formula & system & theory & remark & ΔQ (+1/0) [amu^½ Å] & max. atomic displacement, +1/0 [Å] \\
\hline
low quartz (silica) & interstitial K (K_i), N↑ − N↓ equivalent to 0 μB at q = +1 and 1 μB at q = 0 & HISS & one charge is never the lowest (negative U) & 9.47 & 0.88 \\